We ran r²SCAN+rVV10 on KNa3Sr2SnAs4 in P63cm, hexagonal and found that its atomic volume is 28.9 Å³/atom. We ran DFT-r2SCAN on ScNiPb in Pnma, orthorhombic and found that its atomic volume is 18.9 Å³/atom. When Li7Sc3Zr3S13 in P3m1, trigonal is calculated with DFT-r2SCAN, the atomic volume is 18.3 Å³/atom. When CsCuS2 in Cmcm, orthorhombic is calculated with DFT-PBE, the atomic volume is 35.2 Å³/atom.